Calculated properties

With r2SCAN+rVV10, we obtain for Be1 Cl4 In2 (space group No. 121) a volume of 23 Å³ per atom.
Calculations on Th2NiB10 (space group Pbam) with DFT-r2SCAN yield a states at the Fermi level of 0.27 per eV per atom.
With r2SCAN+rVV10, we obtain for Co(C10H8N2)(C2O4) (space group No. 5) an energy above hull of 207 meV/atom, a cohesive energy of 5.38 eV/atom and a density of 1.54 g/cm³.
Calculations on H2 Rb2 Se1 (space group No. 15) with r2SCAN+rVV10 yield a volume of 25 Å³ per atom.
Calculations on La1 P1 Pd5 (space group No. 123) with DFT-r2SCAN yield a theoretical band gap of 0.0 eV.
Calculations on Sr3Mg7Pd4 (space group C2/m) with DFT-r2SCAN yield a nearest neighbours (Mg–Pd) of 2.69 Å and a nearest neighbours (Sr–Pd) of 3.17 Å.
Calculations on Np1 O5 U1 (space group No. 15) with DFT-HSE06 yield a theoretical band gap of 2.6 eV.
Calculations on Ce1 S1 Te1 Tl1 (space group No. 160) with r2SCAN+rVV10 yield an electrons per atom (filled shells, Tl 6s) of 1.9, a band centre from the valence band top (filled shells, Tl 6s) of -5.18 eV, an electrons per atom (filled shells, Tl 6p) of 1.0, an electrons per atom (filled shells, Ce 5d) of 1.8, an electrons per atom (filled shells, Ce 4f) of 1.2 and a band centre from the valence band top (filled shells, Ce 4f) of -0.21 eV.